ordered Ta0.25Nb0.75NO (No. 5) by DFT (PBEsol) => longitudinal wave velocity of the polycrystalline aggregate 6.795 km/s, shear sound speed (polycrystalline) 3.233 km/s, Θ_D (elastic) 460.4 K
intermetallic NiAgCu4Al2 (No. 160), neutral Al antisite on the Ag site (Al_Ag), 32-atom cell by r2SCAN+rVV10 => DOS near E_F (about ±0.4 eV) 0.297 states/eV per atom
antifluorite Mg2C, Mg-site Ag (Ag_Mg), 1 in 16 by TASK => calculated widest band gap in the vicinity of the Fermi level 1.637 eV, calculated ε(lowest unoccupied) − ε(highest occupied) 0.000 eV
intermetallic Ti5WCo4 (101) surface (No. 123), 11.8 Å film by r2SCAN+rVV10 => electron work function 4.25 eV
Cr2Se3 (P-31c), Ni substituting for Cr (site 2 of 3), 1 in 16 by r2SCAN meta-GGA => DOS near E_F (about ±0.4 eV) 0.204 states/eV per atom, cell spin magnetic moment 46.03 Bohr magnetons, maximum local spin moment 3.154 Bohr magnetons
Ni5Ga2Si (nickel gallium silicide) (No. 139), (100) face, 7.3 Å film by r2SCAN meta-GGA => average nearest-neighbor distance 2.378 Å, film thickness measured between the outermost atomic centers 6.044 Å, shortest interatomic distance 2.295 Å
InI2 (indium iodide) (No. 52), (001) face, 5.5 Å film by DFT (PBEsol) => EA 3.91 eV
Hf3Zr3TaN8 (hafnium zirconium tantalum nitride) (No. 166), neutral N vacancy (V_N) (5-fold site), 30-atom cell by r2SCAN meta-GGA => average outward displacement of the defect's nearest neighbors 0.036 Å, largest displacement magnitude among host-lattice atoms 0.096 Å
NbSe2I2 (C2/m), sheet, 2 layers by r2SCAN+rVV10 => EA 4.11 eV
Nb2CuSi2 (Immm), (100) surface, 7.3 Å film by PET-OMAD-S (machine-learned potential) => surface formation energy 2.48 J/m²
Ta2Mo2SSe7 (Pm), I substituting for Se (site 4 of 7), 1 in 14 by r2SCAN+D3(BJ) => DOS near E_F (about ±0.4 eV) 0.412 states/eV per atom
CoPd5As (cobalt palladium arsenide) (No. 123), neutral Co vacancy (V_Co), 28-atom cell, from the pure elements by SevenNet-0 (machine-learned potential) => E_f 0.32 eV